r²SCAN run on NpNiRu (space group Imma) finished: volumetric mass density = 13.68 g cm⁻³, formation energy with respect to competing phases = -17 meV atom⁻¹, cohesive energy = 5.38 eV per atom, Fermi-level density of states = 1.09 per eV per atom